Compound  Space group  Case  Theory  Remark  Result
CaAl2O4  No. 11  point defect Pt_Al (site 2 of 2), 12.5% Pt doping  r2SCAN+D3(BJ)  -  net spin magnetisation per cell 1 μ_B; largest local magnetic moment (spin contribution) 0.546 μ_B
ordered InP0.625As0.375  No. 156  neutral point defect Vac_In (site 6 of 8), simulation box of 48 atoms  DFT-r2SCAN  doubtful: the moment doesn't fit the electron count, so bands are partly filled on this k-mesh  net spin magnetisation per cell 2.002 μ_B; largest local magnetic moment (spin contribution) 0.327 μ_B
Mg2PN3  No. 36  point defect Sb_Mg, 25% Sb doping  DFT-r2SCAN  -  net spin magnetisation per cell 1 μ_B; largest local magnetic moment (spin contribution) 0.182 μ_B
VOF  P41212  neutral F vacancy, 24-atom cell  r2SCAN+rVV10  -  net spin magnetisation per cell 17 μ_B; largest local magnetic moment (spin contribution) 1.745 μ_B
In7GaTe3Se5  No. 156  neutral point defect Vac_In (site 1 of 7), simulation box of 48 atoms  r2SCAN+D4  doubtful  net spin magnetisation per cell 0.337 μ_B; largest local magnetic moment (spin contribution) 0.038 μ_B
BaMgAsH  No. 156  point defect Ge_As, 1 out of 9  DFT-r2SCAN  -  net spin magnetisation per cell 1 μ_B; largest local magnetic moment (spin contribution) 0.349 μ_B
ilmenite-type ZnSnO3  No. 148  point defect Co_Zn, 7.14% Co doping  DFT-PBEsol  doubtful: the moment doesn't fit the electron count, so bands are partly filled on this k-mesh  net spin magnetisation per cell 3.25 μ_B; largest local magnetic moment (spin contribution) 2.642 μ_B
θ-MnN  I4/mmm  Ni substituting for Mn, 1 in 16  r2SCAN+rVV10  doubtful  net spin magnetisation per cell 2.088 μ_B
Mn2RhSe4  P1  neutral H interstitial, 35-atom cell  DFT-HSE06  -  net spin magnetisation per cell 3.828 μ_B; largest local magnetic moment (spin contribution) 4.455 μ_B
K3Ta2BiO9  No. 164  point defect W_Ta, 1 out of 4  DFT (LDA)  doubtful  net spin magnetisation per cell 0.000 μ_B; largest local magnetic moment (spin contribution) 0.000 μ_B
HfSnO4  I-4m2  neutral Sn vacancy, 30-atom cell  SCAN  -  net spin magnetisation per cell 4 μ_B; largest local magnetic moment (spin contribution) 0.648 μ_B
In6GaP4As3  No. 8  neutral point defect Vac_As (next to 1 Ga and 3 In), simulation box of 42 atoms  r2SCAN+D3(BJ)  doubtful: the moment doesn't fit the electron count, so bands are partly filled on this k-mesh  net spin magnetisation per cell 0.875 μ_B; largest local magnetic moment (spin contribution) 0.094 μ_B